{"compound": "c-indium sesquioxide", "system": "Cd dopant on an In site, charge 0, spin 1/2, on the In site with 6 O at a mean 2.19 Å, about C2 symmetry, nucleus: In with 6 O at 2.13 to 2.24 Å, 2.24 Å from the atom with the most spin, mean of 2 alike", "method": "HSE06", "remark": "the sign means little, as η is near 1", "CQ(¹¹⁵In) [MHz]": 98.9, "EFG asymmetry (Vxx − Vyy)/Vzz": 0.98}